formula & case & theory & remark & Fermi level above the amorphous ZrO$_{2}$ VBM at which charge states +2 and +1 have equal formation energy [eV] \\
\hline
V_O near the a-ZrO$_{2}$/a-Al$_{2}$O$_{3}$ interface & 0.6 Å into the amorphous ZrO2 from interface 1, at a site bonded to 3 Zr & HISS & one site in one model; not converged with the cell's size; a lower structure may be missing; the same calculation in HSE06 missed its lab check & 4.58 \\